Calculated properties

## Zr6C2N [P42/mnm], (001) surface, 10.0 Å film
r²SCAN results
average nearest-neighbor distance ⟨dNN⟩: 2.226 Å
extent of the slab's atomic coordinates along the surface normal: 8.191 Å
minimum nearest-neighbour distance: 2.126 Å

## Pb3S2Se [Immm], (100)-oriented surface, film 8.4 angstroms in thickness
HSE06 results
average nearest-neighbor distance ⟨dNN⟩: 2.740 Å
extent of the slab's atomic coordinates along the surface normal: 6.535 Å
minimum nearest-neighbour distance: 2.711 Å

## MnNi5, (10-10) film, about 7 Å thick ({11-20} on the underlying hexagonal axes), with Pt for the outermost Ni
GGA-PBEsol results
average nearest-neighbor distance ⟨dNN⟩: 2.443 Å
distance between the outermost atomic planes: 6.680 Å
distance from a substituent to the closest unsubstituted atom of the slab: 2.486 Å

## Tl2HgGeTe4 [I-42m], (100)-oriented surface, film 4.2 angstroms in thickness
HSE06 results
average nearest-neighbor distance ⟨dNN⟩: 2.878 Å
extent of the slab's atomic coordinates along the surface normal: 2.865 Å
minimum nearest-neighbour distance: 2.607 Å

## ZrSSe [Pmn21], ultrathin sheet, N = 5 layers
HSE06+D3 results
average nearest-neighbor distance ⟨dNN⟩: 2.591 Å

## lanthanum aluminum germanide (LaAl2Ge2), slab cut parallel to the (11-20) plane, thickness ≈ 8 Å, Sr substituted for the outermost La
GGA-PBEsol results
average nearest-neighbor distance ⟨dNN⟩: 2.622 Å
distance between the outermost atomic planes: 6.691 Å
distance from a substituent to the closest unsubstituted atom of the slab: 3.065 Å

## CaRhBi [Pnma], (001) surface, 15.9 Å film
r²SCAN results
remark: doubtful: the cells may differ in a second way, such as a distortion that only some of them made, so their differences needn't come from the stated change
average nearest-neighbor distance ⟨dNN⟩: 2.803 Å
extent of the slab's atomic coordinates along the surface normal: 14.53 Å
minimum nearest-neighbour distance: 2.653 Å

## Co-Pd-Ni compound Co2Pd2Ni [I4mm], (110)-oriented surface, film 3.7 angstroms in thickness
r²SCAN results
average nearest-neighbor distance ⟨dNN⟩: 2.377 Å
extent of the slab's atomic coordinates along the surface normal: 2.034 Å
minimum nearest-neighbour distance: 2.294 Å